| Formula | Space group | System | Theory | Remark | Result |
|---|---|---|---|---|---|
| SiGe | P3m1 | +1.5% biaxial strain in the (0001) plane, other dimensions held | GFN1-xTB (tight binding) | - | E_strain 5.576 meV per atom; direction-averaged in-plane stress σip (positive for tension) 2.474 GPa |
| GeBi2I2 | R-3m, rhombohedral | +2.4% equibiaxial strain in (0001), other strain components zero | PBE+D3(BJ) | - | E_strain 8.493 meV per atom; direction-averaged in-plane stress σip (positive for tension) 1.678 GPa |
| barium strontium zirconium oxide BaSrZr2O6 | Amm2, orthorhombic | +3.38% [100]/[010] shear strain | MACE-MPA-0 (machine-learned potential) | - | E_strain 3.900 meV per atom; shear stress σs 2.444 GPa |
| lanthanum iron aluminum oxide La3FeAl2O9 | P4/mmm, tetragonal | ε_biax = -3% in the (001) plane | MACE-MPA-0 (machine-learned potential) | - | E_strain 24.33 meV per atom; direction-averaged in-plane stress σip (positive for tension) -11.99 GPa |
| Sn2Si3Ge5 | C2, monoclinic | -2% uniaxial deformation along [100] | GFN1-xTB (tight binding) | - | E_strain 2.489 meV per atom; uniaxial stress (tension positive) -1.585 GPa |
| barium hafnium titanium oxide Ba3HfTi2O9 | Amm2, orthorhombic | uniaxial [001] strain of +2%, laterally clamped | DFT (PBE) | - | E_strain 2.707 meV per atom; uniaxial stress (tension positive) 3.365 GPa |
| mercury zinc telluride HgZnTe2 | R3m, rhombohedral | +2.4% equibiaxial strain in (0001), other strain components zero | PET-MAD-S 1.6 (machine-learned potential) | - | E_strain 10.38 meV per atom; direction-averaged in-plane stress σip (positive for tension) 2.067 GPa |
| InGaAsSb | Cm, monoclinic | +3% equibiaxial strain in (010), other strain components zero | DFT (PBEsol) | - | E_strain 19.51 meV per atom; direction-averaged in-plane stress σip (positive for tension) 3.356 GPa |
| barium zirconium titanium oxide Ba2ZrTiO6 | Fm-3m, cubic | uniaxial [001] strain of +3%, laterally clamped | DFT (LDA) | - | E_strain 10.95 meV per atom; uniaxial stress (tension positive) 8.866 GPa |
| TaNbAsP | Pc, monoclinic | ε_biax = +1.6% in the (010) plane | MACE-MPA-0 (machine-learned potential) | - | E_strain 10.31 meV per atom; direction-averaged in-plane stress σip (positive for tension) 5.956 GPa |
| W3NbS4Te4 | P3m1, trigonal | ε_biax = -1.2% in the (0001) plane | PBE+D3(BJ) | - | E_strain 4.268 meV per atom; direction-averaged in-plane stress σip (positive for tension) -2.450 GPa |
| Cd3ZnS2Se2 | Pm, monoclinic | -1.5% uniaxial deformation along [010] | Stillinger-Weber (force field) | - | E_strain 1.664 meV per atom; uniaxial stress (tension positive) -1.435 GPa |
| scandium tantalum boride ScTaB2 | Pmn2_1, orthorhombic | ε_biax = +0.75% in the (010) plane | PET-OMat-S (machine-learned potential) | - | E_strain 2.007 meV per atom; direction-averaged in-plane stress σip (positive for tension) 3.414 GPa |
| A15 V3Sn | - | ε_biax = +0.5% in the (001) plane | PET-OMat-S (machine-learned potential) | - | E_strain 0.288 meV per atom; direction-averaged in-plane stress σip (positive for tension) 0.613 GPa |
| TaNbCN | Pm, monoclinic | ε_biax = -1% in the (001) plane | SevenNet-l3i5 (machine-learned potential) | - | E_strain 4.467 meV per atom; direction-averaged in-plane stress σip (positive for tension) -6.350 GPa |
| Mo4S5Se3 | P3m1, trigonal | +2.4% equibiaxial strain in (0001), other strain components zero | GFN1-xTB (tight binding) | doubtful: it relaxed to a cell whose proportions differ from the given one's by over 8% | E_strain 11.49 meV per atom; direction-averaged in-plane stress σip (positive for tension) 3.899 GPa |
| CdIn4As4S | R3m, rhombohedral | ε_biax = +1% in the (10-10) plane | SevenNet-0 (machine-learned potential) | - | E_strain 1.128 meV per atom; direction-averaged in-plane stress σip (positive for tension) 0.621 GPa |
| lutetium iron cobalt carbide Lu2FeCoC2 | Pmmm, orthorhombic | ε_biax = +2.4% in the (100) plane | DFT (PBEsol) | doubtful | E_strain 17.66 meV per atom |
| Sn-Al compound Sn2Al | I4/mmm, tetragonal | uniaxial [110] strain of -4.5%, laterally clamped | DFT (PBE) | doubtful | E_strain 9.043 meV per atom |
| Ta3S5Te | - | atomically thin sheet, under an in-plane biaxial strain of +1% | PET-OMat-S (machine-learned potential) | - | E_strain 2.053 meV per atom; average in-plane stress σ2D (+ tensile, − compressive) 0.941 N/m |
| tetragonal rutile SnO2 | - | +2% uniaxial deformation along [001] | rigid-ion Morse (force field) | - | E_strain 5.081 meV per atom; uniaxial stress (tension positive) 6.744 GPa |
| WMoGe2Si2 | Amm2 | +3% biaxial strain in the (001) plane, other dimensions held | PET-OMAD-S (machine-learned potential) | - | E_strain 34.21 meV per atom; direction-averaged in-plane stress σip (positive for tension) 12.13 GPa |
| SnGe3O8 | Immm | +2.4% uniaxial strain along [010] | PET-OMAD-S (machine-learned potential) | - | E_strain 6.115 meV per atom; uniaxial stress (tension positive) 7.915 GPa |
| calcium magnesium chloride CaMgCl4 | C2/m, monoclinic | +2% uniaxial deformation along [010] | PET-OMAD-S+D3(BJ) (machine-learned potential) | - | E_strain 1.413 meV per atom; uniaxial stress (tension positive) 0.962 GPa |